Simulation summary

At the r2SCAN+rVV10 level, the band of the antisymmetric N-C stretch of CH3 bonded to N (mixed with the rock of CH3 bonded to N; the lower in wavenumber of 2 such; one mode per cell) at the reacting site after the step Hf(NMe2)4 → Hf(NMe2)3* + NMe2* on bare Ru(0001) (1.0 nm² cell) (remark: such values missed their lab check in r2SCAN+rVV10; the product may have lower forms) shows a harmonic vibrational frequency of 1038 cm⁻¹ and a harmonic freq. (deuterated, H → D) of 813 cm⁻¹.

At the DFT-PBEsol level, the band of the symmetric Mo-F stretch of F bonded to three Mo (one mode per cell) at the reacting site before the step F* + BF2* → BF3 (earlier: BF3 dissociates at its bond to F) on bare Mo(110) (1.1 nm² cell) (remark: such values missed their lab check in r2SCAN+rVV10) shows a harmonic vibrational frequency of 406 cm⁻¹.